Task: estimate the r2SCAN-D4/SMD//B3LYP-D4 result for the aqueous cleavage of the Si-Sb bond of SiH2(OH)-SbH2 (a cluster model of antimony-doped silicon) by F⁻ with NH4⁺ (3 further explicit waters, etchant at 1 mol/L, its parts already together, associative path) (remark: this method missed its lab check; in ωB97M-V/SMD it lies below a neighboring minimum, so is no barrier from that side).
Answer: Gibbs energy of the second transition state relative to the separated reactants (Si-Sb breaks, 25 °C) 21.3 kJ/mol

Q: What does r2SCAN-D4/SMD//B3LYP-D4 give for the aqueous cleavage of the Si-Si bond of SiH-Si at a corner of a ten-atom cage cut from silicon and capped with H, as on a (111) face (a cluster model of silicon) by NH2O⁻ (3 further explicit waters, etchant at 1 mol/L, associative path) (remark: this method missed its lab check; no saddle was found, so a constrained structure stands in for it)?
A: The Gibbs energy of the second transition state relative to the separated reactants (Si-Si breaks, 25 °C) is 57.1 kJ/mol.

Q: What does ωB97M-V/C-PCM//B3LYP-D4 give for the aqueous oxidation of the Ge-Si bond of Ge(OSiH3)2(SiH3)-SiH3 (a cluster model of SiGe under its native oxide) by H2O2 (3 further explicit waters, etchant at 1 mol/L, multistep oxidation) (remark: this method missed its lab check; no saddle was found, so a constrained structure stands in for it; in ωB97M-V/SMD it lies below a neighboring minimum, so is no barrier from that side)?
A: The Gibbs energy of the second transition state relative to the separated reactants (Ge-Si breaks, 25 °C) is 86.1 kJ/mol.

Task: estimate the PBE0-D3(BJ)/SMD//B3LYP-D4 result for the aqueous cleavage of the Si-O bond of Si(OSiH3)F2-OSiH3 (a cluster model of SiO2) by H3PO4 (4 further explicit waters, etchant at 1 mol/L, associative path) (remark: this method missed its lab check; in ωB97M-V/SMD it lies below a neighboring minimum, so is no barrier from that side).
Answer: Gibbs energy of the second transition state relative to the separated reactants (H transfer, 25 °C) 41.9 kJ/mol